Simulation summary

When tetragonal Ga6Mn2P in P-421m is calculated with r2SCAN, the enthalpy of formation is -0.13 eV/atom.
When orthorhombic Sb5Sn3Ti in P2221 (spin-paired calculation) is calculated with r2SCAN+rVV10, the enthalpy of formation is -0.01 eV/atom.
When La2Te3 (I-43d) is measured, the formation enthalpy is -187.5 kcal/mol (298 K). When tetragonal La2Te3 (lanthanum(III) telluride) in P42/nmc is calculated with r2SCAN+rVV10, the enthalpy of formation is -1.84 eV/atom.
When orthorhombic BNbNi in Pnma is calculated with r2SCAN, the enthalpy of formation is -0.62 eV/atom.
When monoclinic As2BaHg2O8 in P21/c is calculated with r2SCAN, the enthalpy of formation is -1.45 eV/atom.
When orthorhombic B4Be4Nb3Ta in Pmm2 is calculated with r2SCAN, the enthalpy of formation is -0.72 eV/atom.
When orthorhombic NiS6Sb2Sn in Pnnm is calculated with r2SCAN+rVV10, the enthalpy of formation is -0.35 eV/atom.
We ran r2SCAN+U on ZnNiGeO4 in P4122 and found that its enthalpy of formation is -1.69 eV/atom.
When monoclinic S3Sn in P21/m is calculated with r2SCAN+rVV10, the enthalpy of formation is -0.34 eV/atom.
Measurements on In2Se3 (SOL-A) find a formation enthalpy of -78 kcal/mol (298 K). When In2Se3 in Cm is calculated with r2SCAN+rVV10, the enthalpy of formation is -0.67 eV/atom.
When trigonal Na3Os5Pb2 in P3m1 is calculated with r2SCAN, the enthalpy of formation is -0.04 eV/atom.
We ran r2SCAN on hexagonal Hf2Mn3V in P63/mmc and found that its enthalpy of formation is -0.18 eV/atom.
We ran r2SCAN+rVV10 on trigonal Cu3Te4Zn in P3m1 and found that its enthalpy of formation is -0.15 eV/atom.
When Hf5Fe2Cu in P3m1 is calculated with r2SCAN, the enthalpy of formation is -0.10 eV/atom.
We ran r2SCAN+U on monoclinic O4TiV in P21 and found that its enthalpy of formation is -2.86 eV/atom.
When triclinic Au2MoPd2Te5 in P-1 (spin-paired calculation) is calculated with r2SCAN+rVV10, the enthalpy of formation is -0.21 eV/atom.
We ran r2SCAN on orthorhombic Ag2CaHfO4 in Pbcm and found that its enthalpy of formation is -2.32 eV/atom.
When orthorhombic ordered Sn0.375Ge0.625 in Aem2 is calculated with r2SCAN, the enthalpy of formation is 0.03 eV/atom.
When LuSAG (Al3Lu3O12Sc2) is calculated with r2SCAN, the enthalpy of formation is -3.67 eV/atom.
When tetragonal CuNiSi2 in P-4m2 (spin-paired calculation) is calculated with r2SCAN, the enthalpy of formation is -0.26 eV/atom.
When trigonal I3K2Na4P in P-3m1 is calculated with r2SCAN, the enthalpy of formation is -1.15 eV/atom.
We ran r2SCAN on L12 AuFe3 and found that its enthalpy of formation is 0.10 eV/atom.
We ran HSE06 on tetragonal La3MnO3PTe in P4/nmm and found that its enthalpy of formation is -2.73 eV/atom.
When orthorhombic Se4Sr2Zr in Pnma is calculated with r2SCAN, the enthalpy of formation is -1.97 eV/atom.
We ran r2SCAN on tetragonal Mn4N3 in P4/mmm and found that its enthalpy of formation is -0.58 eV/atom.
When trigonal CPt3Te in P-3 is calculated with r2SCAN+rVV10, the enthalpy of formation is 0.02 eV/atom.
When tetragonal CuLaSiTe4 in P4/nmm is calculated with r2SCAN+rVV10, the enthalpy of formation is -0.48 eV/atom.
We ran r2SCAN on Ba4TiIr2O12 in P63mc and found that its enthalpy of formation is -2.30 eV/atom.
We ran r2SCAN on rhombohedral Mg3PSb in R3c and found that its enthalpy of formation is -0.61 eV/atom.
When triclinic Ag2Cs4PS8V in P-1 is calculated with HSE06, the enthalpy of formation is -0.99 eV/atom.
We ran r2SCAN on tetragonal B5BaBe in P4mm and found that its enthalpy of formation is -0.21 eV/atom.
When monoclinic LaO6Ti3 in Cm is calculated with r2SCAN+U, the enthalpy of formation is -3.31 eV/atom.